Q: What does r²SCAN on r²SCAN+rVV10 geometries give for a Si atom (in SiH; bonded to H, and to 4 Ta of the surface) of reacted SiH2Cl2 (split into SiH (on Ta), H (on Ta) and 2 × Cl (on Ta)) on adsorbate-free Ta(110) (at a coverage of 0.81/nm²) (remark: other products may be lower)?
A: The Si Bader charge (ground state) is -0.07 e, the Si Bader charge (core-hole state, incl. hole charge) is -0.64 e and the change in adsorbate Bader electron population from the ground state to the core-hole state (overestimates electron transfer) is 1.24.

Q: What does rev-vdW-DF2 give for the band of the skeletal bend at Si bonded to three F and Mo (mixed with the Mo-F stretch of F bonded to Mo and Si; the lower in wavenumber of 2 such; one mode per cell) at the reacting site before the step F* + SiF3* → SiF4 (earlier: SiF4 dissociates at its bond to F) on adsorbate-free Mo(110) (1.1 nm² per periodic cell) (remark: not checked against measurements)?
A: The surface-normal component of the infrared intensity per cell is 0.0 km/mol.

Q: What does rev-vdW-DF2//r²SCAN+rVV10 give for the reaction F* + H* → HF(g) (recombinative desorption) at the two atoms of one dimer (Si-F and Ge-H) on otherwise Cl-covered Si(001)-2×1 (2.36 nm² cell) (remark: not checked against measurements)?
A: The energy of reaction including desorption of the gaseous product is 2.46 eV, the surface reaction energy before desorption of the gaseous product is 2.12 eV and the desorption energy of the gas-phase product is 0.34 eV.

Q: What does transition-state theory with Eckart tunneling on ωB97M-V//ωB97X-D3(BJ) give for Hf(CH₃O)₄ + NH₂ → Hf(CH₃O)₃(HCHO) + NH₃ (abstraction, gas phase) (remark: not checked against measurements; overstated, as the saddle lies below the reactants)?
A: The log10 of the ratio of reaction rate to collision rate at 100 °C in the high-pressure limit is -2.7, the log10 of the ratio of reaction rate to collision rate at 200 °C in the high-pressure limit is -3.1, the log10 of the ratio of reaction rate to collision rate at 300 °C in the high-pressure limit is -3.2 and the log10 of the ratio of reaction rate to collision rate at 400 °C in the high-pressure limit is -3.3.

Q: What does DFT (r2SCAN) give for a Ga atom (neighbours O at 1.85, 1.88, 1.98 and 2.16 Å; H at 1.62 Å; nearest metal Ga at 2.83 Å; 1.62 Å from the defect) at an O vacancy holding one H (charge 0; as H on metal; the missing O was bonded to 3 Ga and 1 Zn; nearest metals Ga at 1.6 Å, Ga at 1.9 Å, Ga at 2.0 Å, Zn at 2.6 Å and Ga at 3.5 Å) in amorphous Ga-Zn oxide (Ga:Zn = 5:1) (remark: a learned potential made the glass; this form is never the stable one in HSE06)?
A: The integrated s spin density within the atom's PAW sphere is 0.022 electrons, the p-orbital spin population in the atom's PAW sphere is 0.030 electrons and the d spin density integrated over the atom's PAW sphere is 0.005 electrons.

Task: estimate the transition-state theory with Eckart tunneling on CCSD(T)//ωB97X-D3(BJ) result for the gas-phase protolysis Si(CH₃)₂(N(CH₃)₂)(NH₂) + NH₃ → Si(CH₃)(N(CH₃)₂)(NH₂)₂ + CH₄ (remark: the same calculation in ωB97M-V missed its lab check on rates).
Answer: log10 of the high-pressure-limit rate constant (cm³ molecule⁻¹ s⁻¹) at 100 °C -42.7, log10 of the high-pressure-limit rate constant (cm³ molecule⁻¹ s⁻¹) at 200 °C -36.7, log10 of the high-pressure-limit rate constant (cm³ molecule⁻¹ s⁻¹) at 300 °C -32.8 and log10 of the high-pressure-limit rate constant (cm³ molecule⁻¹ s⁻¹) at 400 °C -30.0

Q: What does r²SCAN ΔSCF on r²SCAN+rVV10 geometries give for a surface Si atom (bonded to 3 Si, and to F of the adsorbate; 2.0 Å below the adsorbate-free surface's top heavy atom) beside reacted ClF3 (split into ClF (with no bond to the surface), CH3F (with CH3 from the slab, with no bond to the surface) and F (on Si)) on CH₃-terminated Si(111) (one CH₃ per surface Si atom) (at a coverage of 0.87/nm²) (remark: other products may be lower)?
A: The Si 2p3/2 core ionization energy (relative to the vacuum level of the surface with no adsorbate, calibrated using one experimental peak) is 104.25 eV, the silicon 2p3/2 core-electron binding energy shift (ΔCEBE) from the same level in the substrate is 1.20 eV, the Si 2p3/2 XPS shift due to initial-state effects, measured from the substrate's own peak is 0.84 eV and the final-state contribution to the Si 2p3/2 core-level shift relative to the substrate peak is 0.36 eV.

Q: What does RPBE on r²SCAN+rVV10 geometries give for a short-circuited W(110)/Hf₀.₅Zr₀.₅O₂(001)/W(110) capacitor with a polar Pca2_1 film (8 cation planes thick, ordered alloy, bcc W strained to fit the film, abrupt single-domain model, polarization counted from cubic fluorite, with Ti in place of all the outermost cations at its top interface, at the top electrode) (remark: the same calculation in r2SCAN+rVV10 missed its lab check; includes any change in the interface's bonding)?
A: The switching-induced shift of the electron injection barrier (P away from minus toward the electrode) is -0.33 eV.

Task: estimate the TASK on r²SCAN geometries result for S-doped cubic BN (F-43m) with 6.25% of the N sites substituted (5.3×10²¹ cm⁻³) (non-SOC calculation, ordered array of neutral impurities, host at its undoped r2SCAN lattice constants) (remark: not checked against measurements).
Answer: E_F relative to the CB edge (undoped host, rigid bands, equal number of added electrons) 1.193 eV and rigid-band density of states at the Fermi level of the undoped host at the same electron concentration 7.5e+21 per eV per cm³

Task: estimate the rev-vdW-DF2//r²SCAN+rVV10 result for the etch reaction LiF(s) + 2 THF(g) → LiF(THF)2(g) of bulk solid phase of LiF (Fm-3m) (remark: only r2SCAN+rVV10 has a lab check's verdict).
Answer: overall ΔE per removed atom 1.20 eV

Q: What does r²SCAN+rVV10 give for the reaction Si-Si + H2S → Si-SH + H-Si of one molecule with one Si-Si bond in a-SiC:H with 42 at.% H (modeled as Si₄₀C₄₄H₆₀) (at one 2.31 Å bond picked as typical, with the attacked Si bonded to 1 H, 2 C and 1 Si, and the leaving Si to 2 C and 2 Si at angles of 103°, 113° and 114° to the bond, in the product) (remark: the glass is a bond-switching model)?
A: The net Bader charge of the silicon atom under attack is 2.71 e, the leaving Si Bader charge is 2.26 e, the QTAIM charge of the molecule's S atom is -0.67 e and the net atomic charge of the transferred H from Bader analysis is -0.68 e.

Q: What does DFT (r2SCAN) give for Arᵢ diffusion in Ru₂Al₃ (I4/mmm) ((001) in-plane diffusion, highest-lying saddle configuration, argon neighboured by 2 Ru and 3 Al) (remark: rough, from a coarse k-mesh)?
A: The relaxation volume is 28.7 Å³.

Q: What does rev-vdW-DF2//r²SCAN+rVV10 give for the reaction CaBr2* → Ca vacancy + CaBr2(g) at a top Ca atom (originally bonded to 7 F) on CaF₂ (111) (1.52 nm² slab cell) (remark: not checked against measurements; a state may be metastable)?
A: The energy to desorb the etch product is 5.68 eV.

Q: What does transition-state theory with Eckart tunneling on PBE0-D3(BJ)//ωB97X-D3(BJ) give for gas-phase silyl group transfer between GeH₄ and SiHCl₃ producing GeH₃SiCl₃ and H₂ (remark: not checked against measurements)?
A: The log10 of the high-pressure-limit rate constant (cm³ molecule⁻¹ s⁻¹) at 100 °C is -47.9, the log10 of the high-pressure-limit rate constant (cm³ molecule⁻¹ s⁻¹) at 200 °C is -40.7, the log10 of the high-pressure-limit rate constant (cm³ molecule⁻¹ s⁻¹) at 300 °C is -35.9 and the log10 of the high-pressure-limit rate constant (cm³ molecule⁻¹ s⁻¹) at 400 °C is -32.5.

Q: What does PBEsol on r²SCAN geometries give for a Li_Ag center in Ag (Fm3̄m) (remark: not checked against measurements)?
A: The dissolution energy of Li, referenced to bulk Li is -0.55 eV.

Task: estimate the RPBE//r²SCAN+rVV10 result for the reaction ZrCl4 → ZrCl3* + Cl* (dissociative adsorption) on pristine α-quartz SiO₂(0001) reconstructed to close the surface with siloxane bridges (A_cell = 1.44 nm²) (remark: r2SCAN+rVV10 missed its lab check on barriers; may be largely strain).
Answer: energy barrier relative to the adsorbed reactants 4.55 eV, transition-state energy relative to the separated reactants 4.80 eV and overall kinetic barrier (largest E_later − E_earlier over all pairs of states) 4.85 eV

Q: What does r²SCAN ΔSCF on r²SCAN+rVV10 geometries give for an F atom (bonded to 2 Zn of the surface) of reacted F2 (split into 2 × F (on Zn)) on fluorinated wurtzite ZnO(101̄0) (F coverage 11.9 nm⁻²) (at a coverage of 0.75/nm²) (remark: its lab check passed, but had no case like this; the surface is metastable, as it has a lower form; other products may be lower)?
A: The F 1s core ionization energy (relative to the vacuum level of the surface with no adsorbate, calibrated using one experimental peak) is 691.44 eV.

Task: estimate the TASK on r²SCAN geometries result for tin-doped TiO₂ in the anatase (I41/amd) structure (Sn on 1.56% of Ti sites, 4.6×10²⁰ Sn atoms per cm³) (non-SOC calculation, ordered array of neutral impurities, host at its undoped r2SCAN lattice constants) (remark: not checked against measurements).
Answer: calculated host bandgap before doping 2.993 eV and calculated E_LUMO − E_HOMO of the doped cell over the sampled k-points 3.020 eV

Q: What does PBEsol on rescaled r²SCAN geometries give for one additional He atom incorporated in an amorphous MoN matrix (mean over cells, most stable site half filled in equilibrium with ideal He gas) (remark: not checked against measurements; a learned potential made the glass)?
A: The log10 of the gas pressure in bar at 25 °C is 22.1, the log10 of the gas pressure in bar at 100 °C is 18.9 and the log10 of the gas pressure in bar at 400 °C is 13.2.

Task: estimate the HSE06 ΔSCF on r²SCAN+rVV10 geometries result for a surface Hf atom (bonded to 6 O, and to O of the adsorbate; 1.4 Å below the adsorbate-free surface's top heavy atom; one of 2 alike) beside reacted EtCOOH (split into C3H5O2 (on Hf) and H (on O)) on pristine monoclinic HfO₂(1̄11) (at a coverage of 0.76/nm²) (remark: its lab check passed, but had no case like this; other products may be lower; less sure for a transition metal in a compound).
Answer: hafnium 4f7/2 core-electron binding energy shift (ΔCEBE) from the same level in the substrate 0.01 eV

Task: estimate the r²SCAN ΔSCF on r²SCAN+rVV10 geometries result for an N atom (in a molecule with no bond to the surface; bonded to H and 2 C) of intact adsorbed pyrrole on adsorbate-free Cu(111) (at a coverage of 1.14/nm²) (remark: not checked against measurements).
Answer: initial-state part of the N 1s shift (relative to N bonded to H and 2 C in gaseous pyrrole, after adding the adsorbate-free surface's work function) 1.80 eV

Task: estimate the DFT (r2SCAN) result for an O atom (bonded to 3 In and 1 Ga; 3.15 Å from the defect) at an O vacancy with one H 3.4 Å away (charge -1; as H on metal; the missing O was bonded to 3 In and 1 Ga; the metals nearest to the vacant site are In at 1.5 Å, In at 2.0 Å, Ga at 2.2 Å, In at 3.3 Å and Ga at 3.6 Å) in a-InGaO (In:Ga = 1:1) (remark: not checked against measurements; a learned potential made the glass; metals trap two of the electrons, and in HSE06 such forms are almost never as stable as charge +1; without the cell's charged background, about 0.2 eV higher per unit of positive charge; with the core hole its sign may differ).
Answer: ΔE_B(O 1s, initial state) with respect to the pristine-film O average 0.29 eV and initial-state O 1s core-level binding energy shift relative to the same atom in the defect-free structure -0.13 eV

Task: estimate the r²SCAN+rVV10 result for an O atom (bonded to C; one of 2 alike) of intact adsorbed dicobalt hexacarbonyl tert-butylacetylene on adsorbate-free Ru(0001) (at a coverage of 0.63/nm²) (remark: partly dissociated, with a bond stretched by over 18%).
Answer: d_O-C 1.14 Å and perpendicular height above the outermost heavy atom of the adsorbate-free substrate 4.7 Å

Q: What does rev-vdW-DF2//r²SCAN+rVV10 give for the reaction NH3(g) → NH2* + H* (dissociative adsorption) at the two atoms of one dimer (bare As and bare As) on clean (001) surface of GaAs in the c(4×4)β structure (at the center dimer of a dimer block, 1.28 nm² supercell) (remark: r2SCAN+rVV10 missed its lab check on barriers; other bonds change too)?
A: The backward reaction barrier is 0.44 eV.